compound; symmetry; functional; self-trapping energy for holes [eV]; self-trapped hole level depth [eV]
Ba6Ga10Al2O23(O2); C2, monoclinic; r2SCAN; 1.46; 3.06
pyrochlore La2Hf2O7; Fd-3m; r2SCAN; 0.57; 1.75